Computed values

crystal  symmetry  system  functional  ionization energy [eV]
AgCdInSe$_{3}$(0 1 0) slab  Cm, no. 8  4.3 Å film  HSE06  6.0